NaLi₃H₁₂Si₈O₂₄ [No. 1] | r²SCAN+D3(BJ) | average electron effective mass: 0.51 m0
RbLi2AsCl6 [R-3] | LAK | average electron effective mass: 1.23 m0